Simulation summary

ωB97M-V/SMD//B3LYP-D4 with no outer waters predicts that [Ce(NH2OH)(H2O)7]³⁺(aq) (dodecahedral, doublet, ligand bound by 1 O on N, protonated at amine N; ligand, in any protonation state: hydroxylamine) has a Wiberg bond order from Ce to the ligand's O on N of 0.59, a smallest WBI between Ce and a coordinated water molecule of 0.26 and a highest Wiberg bond index (WBI) between Ce and a coordinated water molecule of 0.32.